Simulation summary

Q: What does B2GP-PLYP-D3(BJ)//ωB97X-D3(BJ) give for the gas-phase dissociative ionization e⁻ + BCl3(NMe3) → BCl3 + NMe3⁺ + 2 e⁻ (remark: not checked against measurements)?
A: The thermochemical threshold energy at 0 K is 9.04 eV.

Q: What does transition-state theory on HSE06-D3(BJ)//r2SCAN+rVV10 give for the reaction O-H* + Ru(tmm)(CO)3 → O-Ru(CO)3(tmm·H)* (Ru(tmm)(CO)3 = tricarbonyl(trimethylenemethane)ruthenium) at a full inhibitor layer of (dimethylamino)trimethylsilane (bound by SiMe3(NMe2) + H* → SiC3H9* + C2H7N; 3.4 per nm²), less one molecule per cell, on amorphous InGaZnO4 film surface with an areal OH density of 6.9/nm² (1.16 nm² supercell, gas pressure 10 Pa) (remark: not checked against measurements; from a constrained structure, not a true saddle; one patch of a glass that a learned potential made; the product can fall back, so it assumes a further step that takes 1 s; the slab has a lower form; the true top may be higher; with estimated vibrations)?
A: The log10 of the net rate per site in s⁻¹, ignoring competing reactions (150 °C) is -31.2, the log10 of the net rate per site in s⁻¹, ignoring competing reactions (250 °C) is -27.9 and the log10 of the net rate per site in s⁻¹, ignoring competing reactions (350 °C) is -25.6.

Q: What does r2SCAN+rVV10//rev-vdW-DF2 give for the elementary step *SiH → *H + *Si on Ru(0001) (remark: the same calculation in rev-vdW-DF2 missed its lab check)?
A: The activation barrier from the adsorbed reactant is 0.11 eV.

Q: What does RPBE on rescaled PBEsol geometries give for the step along [001] on the (110) surface of Ta (Im-3m) (unreconstructed, one layer high, from the vicinal (310) surface with terraces 4.6 Å wide) (remark: such dipoles came out smaller than the few measured ones)?
A: The step dipole moment per period (positive if it lowers the work function) is 0.441 D.

Task: estimate the DD-r2SCAN + one-dimensional multiphonon theory with HSE06 coupling result for interstitial Ge in diamond cubic Si (Fd-3m) (net spin 1 μB at charge +1 and 0 μB at charge 0, in a metastable form at charge +1) (remark: one charge is never the lowest (negative U); one vibration describes it poorly; from an extrapolated curve; such values missed their lab check badly, and real capture can be far faster).
Answer: direct multiphonon capture cross-section at 300 K (hole capture at charge 0) 3.9e-14 cm²

Task: estimate the r2SCAN+rVV10 result for a freestanding (100)-oriented cubic Fm-3m ZrO2 thin film with a thickness of 2 cation layers (bare surfaces, constrained to its original symmetry) (remark: not checked against measurements; keeps its phase only while its symmetry is held).
Answer: effective coordination number in cation layer 1 (counted from the surface, mean of both faces) 5.9

Q: What does r2SCAN+rVV10 give for the reaction Si-N + NH3 → Si-NH2 + H-N of one molecule with one Si-N bond in hydrogenated amorphous silicon carbonitride (SiCN:H) with 39% H (modelled as Si36N22C28H54) (at one 1.79 Å bond picked for a low product, with the attacked Si bonded to 4 N, and the leaving N to 3 Si at angles of 112° and 127° to the bond, with the molecule beside it, before it reacts) (remark: the glass is a bond-switching model)?
A: The distance from the attacked Si to the leaving N is 1.80 Å, the distance from the attacked Si to the molecule's N is 3.36 Å, the distance from the molecule's N to the transferred H is 1.02 Å and the distance from the leaving N to the transferred H is 5.04 Å.

Q: What does HSE06 give for Y on In's site in bixbyite In2O3 (Ia-3) (charge +1, spin 1/2, on the In site with 6 O at a mean 2.19 Å, about C2 symmetry, nucleus: In with 6 O at 2.12 to 2.23 Å, 4.96 Å from the atom with the most spin, mean of 2 alike)?
A: The quadrupole coupling eQVzz/h of ¹¹⁵In is -129 MHz, the field-gradient asymmetry η is 0.53, the net spin on the atom (in its Voronoi cell) is 0.000 electrons, the net s spin on the atom (in its PAW sphere) is -0.001 electrons and the net d spin on the atom (in its PAW sphere) is 0.001 electrons.

Q: What does rev-vdW-DF2 give for an adlayer of MoCp on Mo(111) (lateral cell area: 1.55 nm²) (remark: not checked against measurements)?
A: The mean formation energy per adsorbate (4.5 per nm², against Mo(s), CH4(g) and H2(g)) is 4.48 eV.

Task: estimate the ωB97X-D3(BJ) result for gaseous Au(NH3)⁻ (singlet, in loosely held pieces, anion of: amminegold).
Answer: Au-N distance 3.607 Å

Task: estimate the rev-vdW-DF2 result for ring fragment cyclo[CH2CH2CHCHCH] adsorbed on the Al-terminated RuAl(100) facet.
Answer: net Bader charge on the adsorbate -0.93 e, work function change on adsorption (one adsorbate per 1.07 nm²) -0.18 eV and highest harmonic wavenumber of the adsorbate 3081 cm-1

Q: What does r2SCAN-D4//ωB97X-D3(BJ) give for gaseous IO (name: iodine monoxide) (remark: not checked against measurements)?
A: The vertical ionization energy is 9.64 eV, the vertical electron affinity is 2.11 eV, the adiabatic electron affinity is 2.17 eV and the anion vertical detachment energy is 2.19 eV.

Task: estimate the HSE06-D3(BJ)//r2SCAN+rVV10 result for the reaction Mo(PhEt)2 → Mo(PhEt)* + PhEt (Mo(PhEt)2 = bis(ethylbenzene)molybdenum) on a-Si3N4 with 4.3 NH2/nm² and 4.3 NH/nm² (slab cell with a surface area of 1.16 nm²) (remark: r2SCAN+rVV10 missed its lab check on barriers; a lower path may exist; a structure isn't fully relaxed; from a constrained structure, not a true saddle; its edge-sharing tetrahedra may be unusually reactive; one patch of a glass that a learned potential made; the slab has a lower form).
Answer: transition-state energy (relative to the separated reactants) 0.70 eV

Task: estimate the RPBE + a Boltzmann size-effect model result for AlB2-type VB2 (P6/mmm) (no grain boundaries, completely diffuse surface scattering, orientation average) (remark: not checked against measurements; its bulk resistivity comes from a calculation that missed its lab check).
Answer: thin-film resistivity at 295 K (5 nm thick) 15.7 μΩ cm, thin-film resistivity at 295 K (10 nm thick) 12.2 μΩ cm, thin-film resistivity at 295 K (20 nm thick) 10.4 μΩ cm and thin-film resistivity at 295 K (50 nm thick) 9.32 μΩ cm

Q: What does ωB97M-V//ωB97X-D3(BJ) give for gaseous TaBr (name: tantalum monobromide) (remark: a ground state's spin is unsure)?
A: The Ta 6s share of the orbital emptied by vertical ionization is 82 %, the Ta 5d share of the orbital emptied by vertical ionization is 11 % and the root-mean-square radius of the orbital emptied by vertical ionization is 1.9 Å.

Task: estimate the HSE06 + one-dimensional multiphonon theory result for the silicon vacancy in 4H-SiC (Si(h) site, total magnetization 2 μ_B (q = 0) and 3 μ_B (q = -1), metastable structure at q = 0) (remark: may be a broken-symmetry spin state; other routes probably dominate; such values missed their lab check badly, and real capture can be far faster).
Answer: direct multiphonon capture cross-section at 300 K (hole capture at charge -1) 5.1e-19 cm², direct multiphonon capture cross-section at 150 K (hole capture at charge -1) 6e-19 cm², direct multiphonon capture cross-section at 450 K (hole capture at charge -1) 7.7e-19 cm², direct multiphonon capture coefficient at 300 K (hole capture at charge -1) 4.6e-12 cm³/s and activation energy of the capture cross-section near 300 K (hole capture at charge -1) 0.01 eV

Q: What does scalar-relativistic r2SCAN give for an isolated pair of neutral Mg and K atoms (lowest electronic state found)?
A: The energy of the next electron configuration found above the lowest (1.2 Å apart) is 0.37 eV, the energy of the next electron configuration found above the lowest (1.3 Å apart) is 0.39 eV, the energy of the next electron configuration found above the lowest (1.4 Å apart) is 0.42 eV, the energy of the next electron configuration found above the lowest (1.5 Å apart) is 0.45 eV, the energy of the next electron configuration found above the lowest (1.6 Å apart) is 0.46 eV and the energy of the next electron configuration found above the lowest (1.8 Å apart) is 0.42 eV.

Task: estimate the RPBE-D3//r2SCAN+rVV10 result for atomic H adsorbed on bare hexagonal La2O3(0001) (adsorbate loading of 0.83 per nm²) (remark: not checked against measurements).
Answer: adsorption energy (negative if bound) -0.65 eV and adsorption energy (against half a free H2 molecule) 1.64 eV

Task: estimate the LC-ωPBE-D3(BJ)/SMD//B3LYP-D4 with no outer waters result for the aqueous equilibrium [SiO2(OH)2]²⁻ + C3H4O4 ⇌ [Si(C3H2O4)(OH)4]²⁻ (ligand, in any protonation state: malonate) (remark: not checked against measurements, and ωB97M-V/SMD's mean absolute error on binding constants is 8.1 log units).
Answer: log10 of the equilibrium constant at 25 °C 20.4

Task: estimate the r²SCAN result for polar orthorhombic (Pca21) Hf0.5Zr0.5O2 with Gd on 6.25% of the cation sites and Ta on 6.25% of the cation sites (stress-free, one quasi-random Hf14Zr14Gd2Ta2O64 cell).
Answer: mean static permittivity (at fixed strain) 24.6, static permittivity along the long axis a (at fixed strain) 21.2, static permittivity along b (at fixed strain) 27.1 and static permittivity along the polar axis c (at fixed strain) 25.5

Task: estimate the HISS result for near-interface Si_In in an a-HfO2/a-In2O3 stack (in the amorphous In2O3, 3.1 Å away from interface 1) (remark: one site in one model; includes a wider rearrangement of the stack; the same calculation in HSE06 missed its lab check).
Answer: transition level above valence band of amorphous In2O3 (+3/+1) 1.84 eV

Task: estimate the a collision-limit estimate on ωB97M-V//PBE0-D3(BJ) result for the gas-phase reaction Pb(NH2)4 → Pb(NH2)3 + NH2 (remark: not checked against measurements).
Answer: log10 of an upper bound on the high-pressure rate constant in s⁻¹ (200 °C) -4.4, log10 of an upper bound on the high-pressure rate constant in s⁻¹ (300 °C) -0.4 and log10 of an upper bound on the high-pressure rate constant in s⁻¹ (400 °C) 2.4

Task: estimate the r2SCAN+rVV10 result for wurtzite Al0.67Sc0.33N(0001) sandwiched between short-circuited B-terminated TiB2(0001) electrodes (film thickness: 8 cation planes, alloy order: zigzag minority-cation chains, electrodes: AlB2-type TiB2 strained to the film, interfaces: abrupt, single domain) (remark: not checked against measurements).
Answer: mean out-of-plane polar cation-anion offset in the bulk 0.50 Å

Q: What does r2SCAN+rVV10 give for ZrO2, tetragonal, S.G. P42/nmc, cation sites 6.25% Ga and 6.25% Ta (zero external stress, random alloy modelled by one Zr28Ga2Ta2O64 SQS)?
A: The volume per cation site is 33.51 Å³.

Q: What does B3LYP-D4/C-PCM with no outer waters give for [AuCl2]- in aqueous media (singlet with a linear ligand arrangement)?
A: The bond length from Au to Cl is 2.321 Å.

Q: What does rev-vdW-DF2 give for the reaction SiCl2* → SiCl* + Cl* on Ir(111)?
A: The Si-Cl distance in the transition state (breaking bond) is 2.63 Å, the magnitude of the transition state's imaginary frequency (rigid slab) is 128 cm-1, the net Bader charge on the adsorbate in the transition state is 0.65 e and the zero-point correction to the forward barrier is -0.02 eV.

Task: estimate the PBE0-D3(BJ) result for the gas-phase reaction Ti(CH2SiMe3)(NMe2)3 → Ti(NMe2)3 + CH2SiMe3.
Answer: bond dissociation enthalpy at 298 K 273.2 kJ/mol and reaction entropy at 298 K and 1 bar 211 J/(mol K)

Task: estimate the LAK on r2SCAN geometries result for an In atom (neighbours O at 2.05, 2.07, 2.15, 2.21 and 2.33 Å; nearest metal In at 3.16 Å; 2.75 Å from the defect) at interstitial H (charge +1; as a hydroxyl; nearest metals Ga at 2.5 Å, Zn at 2.6 Å, In at 2.7 Å, Zn at 2.8 Å and In at 3.0 Å) in a-InGaZnO (In:Ga:Zn = 2:1:1) (remark: such values missed their lab check, which had only other elements; a learned potential made the glass; includes a lasting rearrangement of the glass; the sign means little, as η is near 1).
Answer: quadrupole coupling C_Q of ¹¹⁵In 198 MHz and field-gradient asymmetry η 0.98

Task: estimate the r2SCAN-D4//PBE0-D3(BJ) result for the gas-phase reaction ZnMe(OiPr) → ZnHMe + Me2CO (remark: not checked against measurements).
Answer: activation enthalpy at 298 K (one step) 119.6 kJ/mol

Task: estimate the r²SCAN result for random fcc Ag0.5Pd0.5 alloy with an intrinsic stacking fault on (111) (no solute redistribution) (remark: rough).
Answer: expansion normal to the fault 0.02 Å

Task: estimate the RPBE + defect scattering theory result for palladium at a substitutional site in cubic Rh (Fm-3m).
Answer: residual resistivity in the dilute limit 0.668 μΩ cm per at.%

Task: estimate the ωB97M-V without VV10//ωB97X-D3(BJ) result for gaseous InH2(iPr) (name: dihydrido(isopropyl)indium).
Answer: dipole moment 0.80 D